First-principles data

- MnFe<sub>2</sub>CoNi<sub>8</sub> in P4/mmm: revPBE magnetic moment 1.31 Bohr magnetons per atom